Simulation summary

At the r2SCAN+rVV10 level, monoclinic Rb3CmBr6 in No. 14 shows a normalized first moment of the occupied Br 4p projected density of states about the VBM of -1.06 eV.
At the r2SCAN+rVV10 level, orthorhombic BaMgSnAs2 in No. 36 shows a normalized first moment of the occupied As 4s projected density of states about the VBM of -10.20 eV, a n(As 4p) per atom summed over filled states of 4.5 and a normalized first moment of the occupied As 4p projected density of states about the VBM of -2.01 eV.
According to r2SCAN+rVV10, triclinic Ag5InCl12 in No. 2 has a normalized first moment of the occupied Cl 3p projected density of states about the VBM of -2.71 eV.
According to r2SCAN+U, rhombohedral CsPuBr6 in No. 166 has a normalized first moment of the occupied Br 4p projected density of states about the VBM of -1.46 eV.
According to r2SCAN+rVV10, TlAgMgCl6 in P-31c has a normalized first moment of the occupied Cl 3p projected density of states about the VBM of -2.43 eV.
At the r2SCAN+rVV10 level, Bi4Te3Se3 in R3m shows a normalized first moment of the occupied Te 5p projected density of states about the VBM of -2.20 eV, a n(Se 4p) per atom summed over filled states of 4.6 and a normalized first moment of the occupied Se 4p projected density of states about the VBM of -2.54 eV.
At the r2SCAN+rVV10 level, triclinic RbInBr6 in No. 1 shows a normalized first moment of the occupied Br 4p projected density of states about the VBM of -1.46 eV.
At the r2SCAN+rVV10 level, cubic Rb3Tm2Cu4Br13 in No. 201 shows a normalized first moment of the occupied Br 4p projected density of states about the VBM of -3.56 eV.
At the r2SCAN+rVV10 level, monoclinic Cs2GeSe3 in No. 12 shows a normalized first moment of the occupied Se 4p projected density of states about the VBM of -1.33 eV.
According to r2SCAN+rVV10, trigonal Tl2PdAs2Se6 in No. 147 has a normalized first moment of the occupied As 4s projected density of states about the VBM of -10.92 eV, a n(As 4p) per atom summed over filled states of 2.9, a n(Se 4p) per atom summed over filled states of 4.3 and a normalized first moment of the occupied Se 4p projected density of states about the VBM of -2.76 eV.
According to r2SCAN+rVV10, monoclinic Ba2CeAg2Se5 in No. 12 has a normalized first moment of the occupied Ce 4f projected density of states about the VBM of -0.99 eV, a n(Se 4p) per atom summed over filled states of 4.9 and a normalized first moment of the occupied Se 4p projected density of states about the VBM of -2.14 eV.
According to r2SCAN+rVV10, monoclinic Cs3NaTh2S6 in No. 12 has a normalized first moment of the occupied S 3p projected density of states about the VBM of -0.92 eV.
At the r2SCAN+rVV10 level, monoclinic NaBiCd2Cl8 in No. 10 shows a normalized first moment of the occupied Cl 3p projected density of states about the VBM of -1.62 eV.
According to r2SCAN+rVV10, monoclinic Rb2PbHg2Se4 in No. 12 has a normalized first moment of the occupied Hg 5d projected density of states about the VBM of -6.76 eV, a n(Se 4p) per atom summed over filled states of 4.9 and a normalized first moment of the occupied Se 4p projected density of states about the VBM of -1.87 eV.
According to r2SCAN+rVV10, cubic Rb2LiGdBr6 in No. 225 has a normalized first moment of the occupied Br 4p projected density of states about the VBM of -1.27 eV.
According to r2SCAN+U, trigonal RbNaNpCl6 in No. 163 has a normalized first moment of the occupied Cl 3p projected density of states about the VBM of -1.43 eV.
At the r2SCAN+rVV10 level, monoclinic Rb2KGdI6 in No. 5 shows a normalized first moment of the occupied Gd 4f projected density of states about the VBM of -4.42 eV, a n(I 5p) per atom summed over filled states of 5.5 and a normalized first moment of the occupied I 5p projected density of states about the VBM of -0.94 eV.
According to r2SCAN+rVV10, orthorhombic Na3Sr2YbSb2As in No. 38 has a normalized first moment of the occupied Sb 5p projected density of states about the VBM of -2.52 eV, a n(As 4s) per atom summed over filled states of 1.7, a normalized first moment of the occupied As 4s projected density of states about the VBM of -10.70 eV, a n(As 4p) per atom summed over filled states of 4.7 and a normalized first moment of the occupied As 4p projected density of states about the VBM of -2.55 eV.
At the r2SCAN+rVV10 level, monoclinic Cs2Ag2PaSe4 in No. 12 shows a normalized first moment of the occupied Pa 5f projected density of states about the VBM of -0.92 eV, a n(Se 4p) per atom summed over filled states of 4.8 and a normalized first moment of the occupied Se 4p projected density of states about the VBM of -3.10 eV.
At the r2SCAN+rVV10 level, monoclinic KBiMgSe3 in No. 11 shows a normalized first moment of the occupied Se 4p projected density of states about the VBM of -1.63 eV.
At the r2SCAN+rVV10 level, monoclinic C10H24Cl2GeP2 in No. 15 shows a normalized first moment of the occupied H 1s projected density of states about the VBM of -5.36 eV, a n(Cl 3p) per atom summed over filled states of 5.6 and a normalized first moment of the occupied Cl 3p projected density of states about the VBM of -1.41 eV.
At the r2SCAN+rVV10 level, Tl3Nd2AcTe6 in C2/m shows a normalized first moment of the occupied Ac 5f projected density of states about the VBM of -3.25 eV, a n(Te 5s) per atom summed over filled states of 1.7, a normalized first moment of the occupied Te 5s projected density of states about the VBM of -10.79 eV, a n(Te 5p) per atom summed over filled states of 4.5 and a normalized first moment of the occupied Te 5p projected density of states about the VBM of -2.30 eV.
According to r2SCAN+rVV10, tetragonal AgInI4 in No. 82 has a normalized first moment of the occupied I 5p projected density of states about the VBM of -1.74 eV.
At the r2SCAN+U+rVV10 level, CsLaCo2Br8 in R-3 shows a normalized first moment of the occupied Co 3d projected density of states about the VBM of -3.45 eV, a n(Br 4p) per atom summed over filled states of 5.5 and a normalized first moment of the occupied Br 4p projected density of states about the VBM of -1.85 eV.
At the r2SCAN+rVV10 level, orthorhombic Rb3TlAs2 in No. 72 shows a normalized first moment of the occupied As 4s projected density of states about the VBM of -9.25 eV, a n(As 4p) per atom summed over filled states of 4.2 and a normalized first moment of the occupied As 4p projected density of states about the VBM of -0.92 eV.
At the r2SCAN+rVV10 level, orthorhombic Rb2Th2Se5 in No. 64 shows a normalized first moment of the occupied Se 4p projected density of states about the VBM of -1.90 eV.
According to r2SCAN+rVV10, Ge2Br3Cl in C2/m has a normalized first moment of the occupied Cl 3p projected density of states about the VBM of -3.01 eV.
According to r2SCAN+rVV10, monoclinic RbGa3Cl8 in No. 12 has a normalized first moment of the occupied Cl 3p projected density of states about the VBM of -1.92 eV.
According to r2SCAN+rVV10, monoclinic CdGaCl5 in No. 15 has a normalized first moment of the occupied Cl 3p projected density of states about the VBM of -1.53 eV.
According to r2SCAN+rVV10, Ga4GeSb2Te in I-42m has a normalized first moment of the occupied Te 5s projected density of states about the VBM of -12.01 eV, a n(Te 5p) per atom summed over filled states of 4.1 and a normalized first moment of the occupied Te 5p projected density of states about the VBM of -3.49 eV.
At the DFT-r2SCAN level, orthorhombic KCeNiS3 in No. 63 shows a normalized first moment of the occupied Ni 3d projected density of states about the VBM of -1.96 eV, a n(S 3p) per atom summed over filled states of 4.7 and a normalized first moment of the occupied S 3p projected density of states about the VBM of -3.10 eV.
At the DFT-r2SCAN level, rhombohedral Ag3MnSc3S8 in No. 166 shows a normalized first moment of the occupied S 3p projected density of states about the VBM of -2.87 eV.